GeSb2S4, ultrathin sheet by HSE06 => theoretical band gap 0.5 eV
full-Heusler Co2FeGe by PBE => magnetic moment 1.4 Bohr magnetons per atom [expt.: saturation moment per atom 1.48 μB (Heusler)]